First-principles data

NTiV (P21/c, No. 14)
functional: DFT (r2SCAN)
atomic volume: 11.2 Å3/atom

Ag2AlGaO8Zn4 (Amm2, No. 38)
functional: DFT (r2SCAN)
atomic volume: 12.4 Å3/atom

CrLa2O6Zn (R-3, No. 148)
functional: DFT (r2SCAN)
atomic volume: 11.9 Å3/atom

ordered Zr0.5Ti0.5Ni2 (Cmmm, No. 65)
functional: DFT (r2SCAN)
atomic volume: 13.2 Å3/atom

GePd2Se6Si (Cm, No. 8)
functional: rev-vdW-DF2
atomic volume: 24.2 Å3/atom

TiRh2Ge (I4/mmm)
functional: HSE12
atomic volume: 13.8 Å3/atom

Al5NiSc3 (P-62m, No. 189)
functional: SevenNet-l3i5 (machine-learned potential)
atomic volume: 17.7 Å3/atom

FO3ScSr2 (P4/nmm, No. 129)
functional: DFT (PBEsol)
atomic volume: 14.8 Å3/atom

H4ISb (P4/nmm, No. 129)
functional: r2SCAN+D3(BJ)
atomic volume: 17.3 Å3/atom

CuLi2Sn2 (I41/amd, No. 141)
functional: PET-OMat-S (machine-learned potential)
atomic volume: 19.1 Å3/atom

Br4Cl2PdRb2 (I4/mmm, No. 139)
functional: PET-OMAD-S (machine-learned potential)
atomic volume: 29.4 Å3/atom

Cl6GeScTl (P312, No. 149)
functional: DFT (r2SCAN)
atomic volume: 30.2 Å3/atom

Bi6PSbSi4Zn4 (P1, No. 1)
functional: PET-OMat-S+D3(BJ) (machine-learned potential)
atomic volume: 28.3 Å3/atom

CuPd3 (P63/mmc, No. 194)
functional: MEAM (force field)
atomic volume: 13.8 Å3/atom

Mo4Sc3 (I4/mmm, No. 139)
functional: PET-OMAD-S (machine-learned potential)
atomic volume: 18.2 Å3/atom

Cs3F4In (R3m, No. 160)
functional: DFT (r2SCAN)
atomic volume: 26.5 Å3/atom

Ag2GeHgSeTe3 (Cm, No. 8)
functional: DFT (r2SCAN)
atomic volume: 30.7 Å3/atom

AuGaTe3 (P-1, No. 2)
functional: DFT (PBEsol)
atomic volume: 28.8 Å3/atom

CaN4SrZr2 (Imma, No. 74)
functional: HSE03+SOC
atomic volume: 13.8 Å3/atom

Ag4Al7 (C2/m, No. 12)
functional: SevenNet-l3i5 (machine-learned potential)
atomic volume: 16.9 Å3/atom

Ag6Au5Sn (Immm, No. 71)
functional: PET-MAD-S 1.6 (machine-learned potential)
atomic volume: 18.0 Å3/atom

ReGa3 (P42/mnm)
functional: DFT (PBEsol)
atomic volume: 18.3 Å3/atom

Br2CaHg (R-3m, No. 166)
functional: DFT (r2SCAN)
atomic volume: 42.0 Å3/atom

Fe4Pt5 (I4/mmm, No. 139)
functional: DFT (PBEsol)
atomic volume: 13.6 Å3/atom

La2Pd5PtSi (Cm, No. 8)
functional: DFT (r2SCAN)
atomic volume: 18.7 Å3/atom

La4Sc (I4/mmm, No. 139)
functional: DFT (r2SCAN)
atomic volume: 34.4 Å3/atom

Al2Pd5 (C2/c, No. 15)
functional: PET-MAD-S 1.6 (machine-learned potential)
atomic volume: 14.7 Å3/atom

Al2AsGa3NP3 (C2221, No. 20)
functional: DFT (r2SCAN)
atomic volume: 18.4 Å3/atom

LaSeSn (I4/mmm, No. 139)
functional: PET-OMAD-S (machine-learned potential)
atomic volume: 27.7 Å3/atom

Al5AsSb4 (Imm2)
functional: DFT (r2SCAN)
atomic volume: 28.0 Å3/atom

Cd5S2Se3 (R3m)
functional: Stillinger-Weber (force field)
atomic volume: 26.5 Å3/atom

BiLi2NaO4 (Fmmm, No. 69)
functional: DFT (r2SCAN)
atomic volume: 10.7 Å3/atom